{"formula": "EtOH adsorbate on bare ZrN(100)", "case": "associative (non-dissociative) adsorption at 0.73 nm⁻²", "xc": "rev-vdW-DF2", "shortest bond from adsorbate O to surface Zr [Å]": 2.41}